Calculated properties

alpha-lithium metagallate [R-3m], (10-14) slab by r2SCAN+rVV10 → ionization potential 6.1 eV
CuN<sub>2</sub>P [I-42d] by r2SCAN+rVV10 → net moment 0.0 μB per atom
CEu<sub>2</sub>GaIr<sub>2</sub> [Immm] by DFT-r2SCAN → volume 21 Å³ per atom
Cu6ZnGa [Fm-3m] by DFT-r2SCAN → density 8.93 g/cm³, energy above competing phases 2 meV/atom, cohesive energy 3.54 eV/atom, states at Fermi level 0.32 per eV per atom